DFT results

PBE0 run on Lu3GaO6 (space group R3, no. 146) finished: calculated electronic band gap = 6.67 eV